W3Ta2Mo (space group P4/mmm)
functional: r2SCAN+SOC
atomic volume: 16.4 Å^3/atom

InCdScO4 (space group R3m)
functional: AM05
atomic volume: 13.9 Å^3/atom